Computed values

Task: estimate the transition-state theory on optB88-vdW//r2SCAN+rVV10 (no better than guessing on published processes) result for the initial uptake of AlCl3 after the inhibitor (dimethylamino)trimethylsilane (100 Pa; a full layer wherever it stays) on bare W(110) surface relative to amorphous SiO₂ with 4.1 OH nm⁻² (precursor at 10 Pa) (remark: r2SCAN+rVV10 missed its lab check on sticking probabilities; first steps on ideal surfaces, not a film's selectivity; one patch of a glass that a learned potential made; the reference surface relaxed to a lower form; the slab has a lower form; this approach missed its lab check on selectivity; uptake on SiO2 may be too high; uptake on W(110) is rough).
Answer: log10 uptake rate on W(110) minus log10 uptake rate on SiO₂ at 150 °C 8.3 and log10 uptake rate on W(110) minus log10 uptake rate on SiO₂ at 250 °C 7.7